1. Nb2VS2Se4 (P3m1): mBEEF (remark: doubtful: it includes the strain energy of another functional's geometry) enthalpy of formation -0.81 eV atom⁻¹
2. AuNi₂Zr₅ (P4̄m2): r2SCAN meta-GGA enthalpy of formation -0.18 eV atom⁻¹
3. Sc4As2PSe (P4/mmm): DFT (PBEsol) enthalpy of formation -1.56 eV atom⁻¹
4. PdPtMn₂ (Pmmm): PET-OMat-S (machine-learned potential) (remark: not the ground state) enthalpy of formation -0.30 eV atom⁻¹
5. WHf₂S₂Se₄ (P3m1): rev-vdW-DF2 enthalpy of formation -0.97 eV atom⁻¹
6. Ag₄LaLi₃ (R3̄m): r2SCAN meta-GGA enthalpy of formation -0.19 eV atom⁻¹
7. ZnPb₄S₂Se₃ (R3̄m): r2SCAN meta-GGA enthalpy of formation -0.62 eV atom⁻¹
8. LuCuO2 (R-3m): HSE06 hybrid DFT (remark: doubtful: it includes the strain energy of another functional's geometry) enthalpy of formation -2.50 eV atom⁻¹
9. Nb₂PbLi₂O₇ (I4/mmm): SCAN enthalpy of formation -2.49 eV atom⁻¹
10. MnInCu₂Se₄ (I4̄2m): MACE-MPA-0 (machine-learned potential) enthalpy of formation -0.40 eV atom⁻¹
11. Sn₃Ag₂SiAs₆ (P1): DFT-LDA (remark: doubtful: it includes the strain energy of another functional's geometry) enthalpy of formation 0.06 eV atom⁻¹
12. Zr2PbP (P63/mmc): HSE06 hybrid DFT (remark: doubtful: it includes the strain energy of another functional's geometry) enthalpy of formation -0.99 eV atom⁻¹
13. GaAlSc₆O (P4/nmm): DFT-LDA (remark: doubtful: it includes the strain energy of another functional's geometry) enthalpy of formation -1.07 eV atom⁻¹
14. calcium molybdenum oxide (CaMoO₄) (P4/nbm): r2SCAN meta-GGA enthalpy of formation -2.75 eV atom⁻¹; vs measured: CaMoO4 (tetragonal, I41/a): formation enthalpy -1546 kJ/mol (298 K)
15. Sn₃In (I4̄2d): r2SCAN meta-GGA enthalpy of formation 0.09 eV atom⁻¹
16. Ba₃C (Cmme): rev-vdW-DF2 enthalpy of formation 0.50 eV atom⁻¹